Calculated properties

## SrSn₂O₃ (space group Pnma, orthorhombic), temperature: 300, mass of: Sr, mass: 40.1
Boltzmann equation in r²SCAN, with Sr's mass set to 40.1 results
share of the lattice thermal conductivity that is tunnelling between modes at 300 K by the Boltzmann equation in r2SCAN, with one element's mass changed: 7.41 %
share of the heat-carrying phonons' scattering that is by four-phonon collisions at 300 K by the Boltzmann equation in r2SCAN, with one element's mass changed: 5.7 %
free path beyond which half of the heat is carried at 300 K by the Boltzmann equation in r2SCAN, with one element's mass changed: 23.5 nm
lattice thermal conductivity along a at 300 K by the Boltzmann equation in r2SCAN, with one element's mass changed: 2.44 W/(m K)
lattice thermal conductivity along b at 300 K by the Boltzmann equation in r2SCAN, with one element's mass changed: 6.20 W/(m K)
lattice thermal conductivity along c at 300 K by the Boltzmann equation in r2SCAN, with one element's mass changed: 1.96 W/(m K)

## Cu₂CdSnTe₃S (space group Cm, monoclinic), temperature: 300, mass of: Te, mass: 32.1
Boltzmann equation in r²SCAN+rVV10, with Te's mass set to 32.1 results
share of the lattice thermal conductivity that is tunnelling between modes at 300 K by the Boltzmann equation in r2SCAN, with one element's mass changed: 2.00 %
share of the heat-carrying phonons' scattering that is by four-phonon collisions at 300 K by the Boltzmann equation in r2SCAN, with one element's mass changed: 21.0 %
free path beyond which half of the heat is carried at 300 K by the Boltzmann equation in r2SCAN, with one element's mass changed: 127.9 nm
lattice thermal conductivity along a at 300 K by the Boltzmann equation in r2SCAN, with one element's mass changed: 5.95 W/(m K)
lattice thermal conductivity along b at 300 K by the Boltzmann equation in r2SCAN, with one element's mass changed: 5.57 W/(m K)
lattice thermal conductivity along c at 300 K by the Boltzmann equation in r2SCAN, with one element's mass changed: 5.23 W/(m K)

## ordered Mg₀.₅Hg₀.₅Te (space group I4̄2d, tetragonal), temperature: 300, mass of: Mg, mass: 200.6
Boltzmann equation in r²SCAN+rVV10, with Mg's mass set to 200.6 results
share of the lattice thermal conductivity that is tunnelling between modes at 300 K by the Boltzmann equation in r2SCAN, with one element's mass changed: 9.20 %
share of the heat-carrying phonons' scattering that is by four-phonon collisions at 300 K by the Boltzmann equation in r2SCAN, with one element's mass changed: 40.2 %
free path beyond which half of the heat is carried at 300 K by the Boltzmann equation in r2SCAN, with one element's mass changed: 23.6 nm
lattice thermal conductivity along a at 300 K by the Boltzmann equation in r2SCAN, with one element's mass changed: 0.92 W/(m K)
lattice thermal conductivity along b at 300 K by the Boltzmann equation in r2SCAN, with one element's mass changed: 0.92 W/(m K)
lattice thermal conductivity along c at 300 K by the Boltzmann equation in r2SCAN, with one element's mass changed: 0.97 W/(m K)

## MgBeTe₂ (space group I4̄2d, tetragonal), temperature: 300, mass of: Be, mass: 63.5
Boltzmann equation in r²SCAN+rVV10, with Be's mass set to 63.5 results
share of the lattice thermal conductivity that is tunnelling between modes at 300 K by the Boltzmann equation in r2SCAN, with one element's mass changed: 0.99 %
share of the heat-carrying phonons' scattering that is by four-phonon collisions at 300 K by the Boltzmann equation in r2SCAN, with one element's mass changed: 11.0 %
free path beyond which half of the heat is carried at 300 K by the Boltzmann equation in r2SCAN, with one element's mass changed: 174.1 nm
lattice thermal conductivity along a at 300 K by the Boltzmann equation in r2SCAN, with one element's mass changed: 13.24 W/(m K)
lattice thermal conductivity along b at 300 K by the Boltzmann equation in r2SCAN, with one element's mass changed: 13.24 W/(m K)
lattice thermal conductivity along c at 300 K by the Boltzmann equation in r2SCAN, with one element's mass changed: 13.10 W/(m K)

## Ra₄OF₆ (space group P4₂/nmc, tetragonal), temperature: 300, mass of: Ra, mass: 40.1
Boltzmann equation in r²SCAN, with Ra's mass set to 40.1 results
share of the lattice thermal conductivity that is tunnelling between modes at 300 K by the Boltzmann equation in r2SCAN, with one element's mass changed: 11.40 %
share of the heat-carrying phonons' scattering that is by four-phonon collisions at 300 K by the Boltzmann equation in r2SCAN, with one element's mass changed: 9.4 %
free path beyond which half of the heat is carried at 300 K by the Boltzmann equation in r2SCAN, with one element's mass changed: 22.2 nm
lattice thermal conductivity along a at 300 K by the Boltzmann equation in r2SCAN, with one element's mass changed: 4.84 W/(m K)
lattice thermal conductivity along b at 300 K by the Boltzmann equation in r2SCAN, with one element's mass changed: 4.84 W/(m K)
lattice thermal conductivity along c at 300 K by the Boltzmann equation in r2SCAN, with one element's mass changed: 4.26 W/(m K)

## CuGaSiSe4 (space group I-4), temperature: 300, mass of: Cu, mass: 200.6
Boltzmann equation in r²SCAN, with Cu's mass set to 200.6 results
share of the lattice thermal conductivity that is tunnelling between modes at 300 K by the Boltzmann equation in r2SCAN, with one element's mass changed: 1.82 %
share of the heat-carrying phonons' scattering that is by four-phonon collisions at 300 K by the Boltzmann equation in r2SCAN, with one element's mass changed: 9.6 %
free path beyond which half of the heat is carried at 300 K by the Boltzmann equation in r2SCAN, with one element's mass changed: 206.7 nm
lattice thermal conductivity along a at 300 K by the Boltzmann equation in r2SCAN, with one element's mass changed: 3.76 W/(m K)
lattice thermal conductivity along b at 300 K by the Boltzmann equation in r2SCAN, with one element's mass changed: 3.76 W/(m K)
lattice thermal conductivity along c at 300 K by the Boltzmann equation in r2SCAN, with one element's mass changed: 4.43 W/(m K)

## chalcopyrite copper indium disulfide, temperature: 300, mass of: Cu, mass: 114.8
Boltzmann equation in r²SCAN, with Cu's mass set to 114.8 results
share of the lattice thermal conductivity that is tunnelling between modes at 300 K by the Boltzmann equation in r2SCAN, with one element's mass changed: 2.21 %
share of the heat-carrying phonons' scattering that is by four-phonon collisions at 300 K by the Boltzmann equation in r2SCAN, with one element's mass changed: 16.1 %
free path beyond which half of the heat is carried at 300 K by the Boltzmann equation in r2SCAN, with one element's mass changed: 150.7 nm
lattice thermal conductivity along a at 300 K by the Boltzmann equation in r2SCAN, with one element's mass changed: 4.94 W/(m K)
lattice thermal conductivity along b at 300 K by the Boltzmann equation in r2SCAN, with one element's mass changed: 4.94 W/(m K)
lattice thermal conductivity along c at 300 K by the Boltzmann equation in r2SCAN, with one element's mass changed: 5.26 W/(m K)

## Rh2O3 (space group Pbcn), temperature: 300, grain: 20, mass of: Rh, mass: 40.0
Boltzmann equation in r²SCAN, with Rh's mass set to 40 results
share of the lattice thermal conductivity that is tunnelling between modes at 300 K by the Boltzmann equation in r2SCAN, with one element's mass changed: 1.00 %
share of the heat-carrying phonons' scattering that is by four-phonon collisions at 300 K by the Boltzmann equation in r2SCAN, with one element's mass changed: 2.0 %
free path beyond which half of the heat is carried at 300 K by the Boltzmann equation in r2SCAN, with one element's mass changed: 77.7 nm
lattice thermal conductivity along a at 300 K by the Boltzmann equation in r2SCAN, with one element's mass changed: 50.59 W/(m K)
lattice thermal conductivity along b at 300 K by the Boltzmann equation in r2SCAN, with one element's mass changed: 60.07 W/(m K)
lattice thermal conductivity along c at 300 K by the Boltzmann equation in r2SCAN, with one element's mass changed: 59.01 W/(m K)

## ordered MoSe₀.₅S₁.₅ (space group P2₁/m, monoclinic), temperature: 300, mass of: Se, mass: 32.1
Boltzmann equation in r²SCAN+rVV10, with Se's mass set to 32.1 results
share of the lattice thermal conductivity that is tunnelling between modes at 300 K by the Boltzmann equation in r2SCAN, with one element's mass changed: 0.17 %
share of the heat-carrying phonons' scattering that is by four-phonon collisions at 300 K by the Boltzmann equation in r2SCAN, with one element's mass changed: 2.3 %
free path beyond which half of the heat is carried at 300 K by the Boltzmann equation in r2SCAN, with one element's mass changed: 146.7 nm
lattice thermal conductivity along a at 300 K by the Boltzmann equation in r2SCAN, with one element's mass changed: 80.34 W/(m K)
lattice thermal conductivity along b at 300 K by the Boltzmann equation in r2SCAN, with one element's mass changed: 92.21 W/(m K)
lattice thermal conductivity along c at 300 K by the Boltzmann equation in r2SCAN, with one element's mass changed: 3.09 W/(m K)

## ordered ZnSe₀.₂S₀.₈ (space group I4̄, tetragonal), temperature: 300, mass of: Se, mass: 32.1
Boltzmann equation in r²SCAN, with Se's mass set to 32.1 results
share of the lattice thermal conductivity that is tunnelling between modes at 300 K by the Boltzmann equation in r2SCAN, with one element's mass changed: 0.73 %
share of the heat-carrying phonons' scattering that is by four-phonon collisions at 300 K by the Boltzmann equation in r2SCAN, with one element's mass changed: 18.9 %
free path beyond which half of the heat is carried at 300 K by the Boltzmann equation in r2SCAN, with one element's mass changed: 325.3 nm
lattice thermal conductivity along a at 300 K by the Boltzmann equation in r2SCAN, with one element's mass changed: 33.77 W/(m K)
lattice thermal conductivity along b at 300 K by the Boltzmann equation in r2SCAN, with one element's mass changed: 33.77 W/(m K)
lattice thermal conductivity along c at 300 K by the Boltzmann equation in r2SCAN, with one element's mass changed: 31.50 W/(m K)

## Lu₂O₂(O₂) (space group C2/m, monoclinic), temperature: 300, mass of: Lu, mass: 87.6
Boltzmann equation in r²SCAN, with Lu's mass set to 87.6 results
share of the lattice thermal conductivity that is tunnelling between modes at 300 K by the Boltzmann equation in r2SCAN, with one element's mass changed: 0.74 %
share of the heat-carrying phonons' scattering that is by four-phonon collisions at 300 K by the Boltzmann equation in r2SCAN, with one element's mass changed: 2.7 %
free path beyond which half of the heat is carried at 300 K by the Boltzmann equation in r2SCAN, with one element's mass changed: 57.6 nm
lattice thermal conductivity along a at 300 K by the Boltzmann equation in r2SCAN, with one element's mass changed: 24.29 W/(m K)
lattice thermal conductivity along b at 300 K by the Boltzmann equation in r2SCAN, with one element's mass changed: 23.17 W/(m K)
lattice thermal conductivity along c at 300 K by the Boltzmann equation in r2SCAN, with one element's mass changed: 19.59 W/(m K)

## zinc aluminum selenide (space group Fd3̄m, cubic), temperature: 300, mass of: Se, mass: 32.1
Boltzmann equation in r²SCAN, with Se's mass set to 32.1 results
share of the lattice thermal conductivity that is tunnelling between modes at 300 K by the Boltzmann equation in r2SCAN, with one element's mass changed: 5.91 %
share of the heat-carrying phonons' scattering that is by four-phonon collisions at 300 K by the Boltzmann equation in r2SCAN, with one element's mass changed: 4.6 %
free path beyond which half of the heat is carried at 300 K by the Boltzmann equation in r2SCAN, with one element's mass changed: 106.7 nm
lattice thermal conductivity along a at 300 K by the Boltzmann equation in r2SCAN, with one element's mass changed: 8.43 W/(m K)
lattice thermal conductivity along b at 300 K by the Boltzmann equation in r2SCAN, with one element's mass changed: 8.43 W/(m K)
lattice thermal conductivity along c at 300 K by the Boltzmann equation in r2SCAN, with one element's mass changed: 8.43 W/(m K)